{"compound": "GaCuSeTe", "space_group": "I4mm", "method": "rev-vdW-DF2", "ρ_calc [g cm⁻³]": 6.881, "average nearest-neighbor distance [Å]": 2.551, "a-axis length [Å]": 3.846, "c-axis lattice parameter [Å]": 11.09, "mean Cu-site bond distance (CN = 4) [Å]": 2.613}
{"compound": "SnSSe", "space_group": "P-3m1", "method": "r²SCAN+rVV10", "E_form [eV atom⁻¹]": -0.52}
{"compound": "cadmium difluoride", "system": "atomically thin sheet", "method": "DFT (PBE)", "E_vac − E_VBM [eV]": 8.81}
{"compound": "Zn2CdNi", "space_group": "P4/mmm", "method": "DFT (PBE)", "remark": "without LO-TO splitting", "highest Γ-point phonon frequency [cm⁻¹]": 200}
{"compound": "SnTi2Ba3O9", "space_group": "Cmmm", "method": "rigid-ion Morse (force field)", "lowest optical phonon frequency at Γ (imaginary shown as negative) [cm⁻¹]": 94.24}
{"compound": "In3Ga3As5Sb", "space_group": "Pm", "system": "+1.5% shear strain between [001] and [010]", "method": "DFT (PBE)", "average nearest-neighbor distance [Å]": 2.568, "shortest Ga–neighbor distance in the first coordination shell [Å]": 2.502, "distance from Ga to its farthest first-shell neighbor [Å]": 2.643}
{"compound": "Bi2In2Ni3", "space_group": "C2/m", "system": "-1.2% (010) biaxial strain", "method": "MACE-MPA-0 (machine-learned potential)", "strain energy per atom [meV per atom]": 1.493, "direction-averaged in-plane stress σip (positive for tension) [GPa]": -1.040}
{"compound": "ordered ZnTe0.75S0.25", "space_group": "P-43m", "system": "-0.8% (001) biaxial strain", "method": "PBE+D3(BJ)", "direction-averaged hole mass mh (harmonic mean) [m_e]": 0.210, "strain energy per atom [meV per atom]": 0.555, "direction-averaged in-plane stress σip (positive for tension) [GPa]": -0.580}